Computed values

compound  symmetry  theory  density of states within about 0.4 eV of the Fermi energy [states/eV per atom]
ordered GaSbP₁.₂₅As₀.₇₅  Pmm2, No. 25  r2SCAN+rVV10  0.282